Calculated properties

[r2SCAN meta-GGA] trigonal Sc2WO6 (P321): volumetric mass density = 5.84 g cm⁻³, energy relative to the most stable decomposition products = -9 meV per atom, E_coh = 6.88 eV atom⁻¹
[HSE06 hybrid DFT] cubic NaBa4Bi3O12 (Im-3m): calculated minimum vertical gap between the valence and conduction bands = 2.13 eV
[r2SCAN meta-GGA] YCuTe2 (P63mc), temperature: 300, doping: 20: electron m*_cond at n = 10²⁰ cm⁻³ and 300 K = 0.59 m₀, Fermi surface complexity factor at 300 K for an electron concentration of 10²⁰ cm⁻³ = 5.0, n-type PF_max (best axis, 300 K, τ = 10 fs) = 32.2 μW/(cm K²), hole m*_cond at p = 10²⁰ cm⁻³ and 300 K = 0.41 m₀, Fermi surface complexity factor at 300 K for a hole concentration of 10²⁰ cm⁻³ = 1.6, peak thermoelectric power factor (PF) for holes along the most favourable axis at 300 K with a constant relaxation time of 10 fs = 4.3 μW/(cm K²)
[r²SCAN+rVV10, from the Fermi surface] monoclinic La3Ge2Cl3 (C2/m): mean plasma frequency = 1.91 eV
[HSE06 hybrid DFT] orthorhombic phosphorus oxynitride (PON) (P212121): calculated band gap E_g = 6.03 eV
[GW (G₀W₀@HSE06)] LiBeSi2P (P3m1), start: HSE06: calculated band gap E_g = 1.60 eV
[r2SCAN meta-GGA] orthorhombic Ca2ZnGa2 (Cmcm): volumetric mass density = 4.12 g cm⁻³, energy relative to the most stable decomposition products = 24 meV per atom, E_coh = 2.74 eV atom⁻¹, electronic DOS g(E_F) = 0.36 per eV per atom
[r2SCAN meta-GGA] cubic NiZnAs (F-43m): cell volume per atom = 14.8 Å³/atom
[r²SCAN, of the electrons alone, at long wavelengths] monoclinic TeSeO4 (P21): birefringence δ = 0.209, refr. index = 2.198
[r2SCAN meta-GGA] Nb4FeSi (P4/mcc): cell volume per atom = 16.2 Å³/atom
[r2SCAN meta-GGA] trigonal SnGe2S3 (P3m1): total magnetic moment per atom = 0.00 μ_B/atom
[r2SCAN meta-GGA] rhombohedral K7SbS6 (R3): total magnetic moment per atom = 0.00 μ_B/atom
[r2SCAN meta-GGA] trigonal Mo3SiP5 (P31m): volumetric mass density = 5.35 g cm⁻³, energy relative to the most stable decomposition products = 127 meV per atom, E_coh = 4.69 eV atom⁻¹, electronic DOS g(E_F) = 0.29 per eV per atom
[HSE06 hybrid DFT] monoclinic potassium fluoroselenite (KSeO2F) (Pc): calculated minimum vertical gap between the valence and conduction bands = 3.97 eV
[r²SCAN+rVV10] cubic rubidium magnesium chloride: calculated minimum vertical gap between the valence and conduction bands = 5.65 eV
[r2SCAN meta-GGA] hexagonal ThCd3 (P63/mmc): ρ_ph(300 K) along the best-conducting direction (r2SCAN) = 39.78 μΩ·cm